Simulation summary

Sn2Pd2Te5Se3 [P1] by DFT (LDA) (remark: doubtful: it includes the strain energy of another functional's geometry) → enthalpy of formation -0.18 eV atom⁻¹
NiRuTi2Ge2 [Pmn21] by DFT-PBEsol → enthalpy of formation -0.67 eV atom⁻¹